{"compound": "In3Al2GaN6", "space_group": "P31m", "method": "rSCAN", "electron effective mass [electron masses]": 0.15}
{"compound": "Na2Ba6BiSbO12", "space_group": "R-3", "method": "DFT-PBEsol", "electron effective mass [electron masses]": 0.69}
{"compound": "SnPtS2Se2", "space_group": "P2/m", "system": "2D sheet, 1 layer", "method": "DFT (LDA)", "electron effective mass [electron masses]": 0.45}
{"compound": "Sn2GeN4", "space_group": "P21/m", "method": "DFT-PBEsol", "electron effective mass [electron masses]": 0.13}
{"compound": "ordered SnS0.25Se1.75", "space_group": "Pm", "method": "r2SCAN+D3(BJ)-ATM", "remark": "doubtful: the k-points may have missed a band edge, or a crossing of bands", "electron effective mass [electron masses]": 0.35}
{"compound": "Ga4AlP2As3", "space_group": "R3m", "method": "DFT (LDA)", "electron effective mass [electron masses]": 0.08}
{"compound": "beta-PbO", "space_group": "Pbcm", "system": "2D sheet, 1 layer", "method": "r2SCAN+rVV10", "electron effective mass [electron masses]": 0.41}
{"compound": "Al6As4SbP", "space_group": "Cm", "method": "DFT-PBE", "remark": "doubtful", "electron effective mass [electron masses]": 0.33}
{"compound": "Li8Se3SO16", "space_group": "P1", "method": "DFT (r2SCAN)", "electron effective mass [electron masses]": 0.83}
{"compound": "WMoS2Se2", "space_group": "Cm", "system": "2D sheet, 2 layers", "method": "SCAN", "electron effective mass [electron masses]": 0.40}
{"compound": "Ba2SrSi6N2O12", "space_group": "P3", "method": "WC", "electron effective mass [electron masses]": 0.46}
{"compound": "BaCaMoWO8", "space_group": "I-4", "method": "DFT-PBEsol", "electron effective mass [electron masses]": 2.32}
{"compound": "W3MoS6Se2", "space_group": "Cm", "system": "2D sheet, 2 layers", "method": "optB88-vdW", "remark": "doubtful", "electron effective mass [electron masses]": 0.52}
{"compound": "ordered ZnSe0.2Te0.8", "space_group": "R3m", "method": "WC", "electron effective mass [electron masses]": 0.09}
{"compound": "MgCd2ZnTe2S2", "space_group": "P1", "method": "DFT-PBEsol", "electron effective mass [electron masses]": 0.12}
{"compound": "Mg3CdZn4O8", "space_group": "R-3m", "method": "mBJ", "electron effective mass [electron masses]": 0.34}
{"compound": "ordered Si0.25Ge0.75O2", "space_group": "P2", "method": "DFT-PBEsol", "electron effective mass [electron masses]": 0.27}
{"compound": "SnAlInGeO6", "space_group": "R3", "method": "DFT-PBEsol", "electron effective mass [electron masses]": 0.99}
{"compound": "MgGeSi2O6", "space_group": "R3", "system": "sheet, 1 layer", "method": "rev-vdW-DF2", "electron effective mass [electron masses]": 1.12}
{"compound": "CsHgSbS3", "space_group": "Cmc21", "method": "DFT (LDA)", "electron effective mass [electron masses]": 0.28}
{"compound": "2H-MoTe2", "method": "DFT-PBE", "electron effective mass [electron masses]": 0.52}
{"compound": "Cs2PtCl3I3", "space_group": "R3m", "method": "DFT-PBE", "electron effective mass [electron masses]": 0.74}
{"compound": "GeHf2N4", "space_group": "P21/m", "method": "DFT-PBE", "electron effective mass [electron masses]": 0.43}
{"compound": "ZnCd4S4Se", "space_group": "Cm", "method": "DFT-PBE", "electron effective mass [electron masses]": 0.12}